Au3In (Pmmn), (100) face, t_film = 4.7 Å | PBEsol | surface energy γ 0.80 J m⁻²